Calculated properties

r2SCAN+rVV10 run on Pb3HfSiS7 (P-3) finished: formation energy = -0.92 eV/atom
r²SCAN run on zirconium tin oxide (ZrSnO4) (Pnc2, orthorhombic) finished: formation energy = -2.76 eV/atom
PBEsol, at 300 K with vibrations run on PdP3 (Im-3) finished: PBEsol volume at 300 K including vibrational effects = 16.83 Å³/atom
r²SCAN run on titanium hydride (TiH) (Fm-3m, cubic) finished: total magnetic moment per atom = 0.00 μB/atom